a free-standing (011) film of 3 cation layers cut from non-polar orthorhombic (Pbcn) HfO2, indexed on a 4.9 × 5.7 × 5.2 Å cell, bare / r²SCAN+rVV10 (remark: not checked against measurements; it may have no barrier to the lower form; only metastable) / effective coordination number in cation layer 1, counted from the surface with the higher vacuum level 4.3 / effective coordination number in cation layer 2, counted from the surface with the higher vacuum level 5.3 / effective coordination number in cation layer 3, counted from the surface with the higher vacuum level 4.3